{"compound": "NbCo2Zn", "space_group": "Fm-3m", "method": "r2SCAN", "DOS near EF (about ±0.2 eV) [states/eV per atom]": 0.473, "avg. Fermi velocity vF [10⁵ m/s]": 3.170, "spin polarisation near the Fermi level [%]": 66.13, "maximum atom-resolved spin moment [μ_B]": 0.794}
{"compound": "WMoRhAg", "space_group": "Pmmm, orthorhombic", "method": "r2SCAN", "DOS near EF (about ±0.2 eV) [states/eV per atom]": 0.884, "avg. Fermi velocity vF [10⁵ m/s]": 3.604, "Drude plasma energy ħω_p averaged over directions [eV]": 5.536, "orientation-averaged ρλ product [10⁻¹⁶ Ω m²]": 7.945}
{"compound": "Hf3SnC", "space_group": "Pm-3m, cubic", "method": "LAK", "DOS near EF (about ±0.2 eV) [states/eV per atom]": 0.774}
{"compound": "HfAl2Mn3", "space_group": "P4/mmm, tetragonal", "system": "[100], [001] shear strain component = +1.8%", "method": "r2SCAN", "DOS near EF (about ±0.2 eV) [states/eV per atom]": 0.621, "spin polarisation near the Fermi level [%]": -31.72, "maximum atom-resolved spin moment [μ_B]": 3.464, "E_strain [meV/atom]": 1.692, "shear component of the stress tensor [GPa]": 1.976}